DFT results

Y3AgCu2 (P4/mmm, No. 123) | PBEsol | cell volume per atom 21 Å^3/atom
Hf3Co2Ni4Si6 (C2/m, No. 12), neutral Vac_Si (site 1 of 3), 45-atom cell, chemical potentials of the pure elements | PBEsol | E_form 3.0 eV